{"formula": "2×1-reconstructed Si0.5Ge0.5(100) with one H on each dimer atom, modified by adding O at 1.6 per nm²", "case": "recoil ejection of SiH from the surface, kick away from the surface along its normal, on SiH as a whole, 2 Si-Ge and 1 Si-O anchoring bonds, Si 1.36 Å below the topmost atom, 1.22 nm² cell, 0 K", "xc": "r2SCAN", "remark": "Bader's method divides the host's own bonds unreliably", "q_Bader of the kicked Si (before the kick) [e]": 1.71, "average Bader charge on the bonded Ge neighbours prior to recoil [e]": 0.00}
{"formula": "first intermediate in the aqueous hydrolysis of the Si-N bond of SiF3-NHSi(NH2)3 (a cluster model of silicon nitride)", "case": "3 further explicit waters, in pure water, associative path; at this point: adduct", "xc": "B3LYP-D4/C-PCM", "length of the Si–N bond to the leaving group [Å]": 1.719, "Si-O bond length (entering group) [Å]": 1.830, "∠(new bond, bond to LG) [°]": 91}
{"formula": "SnF4 (001)", "case": "reaction Sn* + 4 F* + 2 PEt3(g) → Sn vacancy + SnF4(PEt3)2(g) at a top Sn atom (originally bonded to 6 F), 1.65 nm² slab cell", "xc": "ωB97M-V//r2SCAN+rVV10", "remark": "not checked against measurements", "ΔE_rxn per atom removed (overall reaction) [eV]": 1.52}
{"formula": "bare monoclinic ZrO2(-111)", "case": "recoil ejection of Zr from the surface, kick along the outward normal to the Zr atom, which has 6 Zr-O bonds to the surface and lies 0.90 Å below the highest atom, 1.33 nm² cell at 0 K", "xc": "r2SCAN", "remark": "not checked against measurements; the free atom's calculated spin isn't the real one's", "E_removal (neutral Zr to infinite separation, unrelaxed) [eV]": 23.54}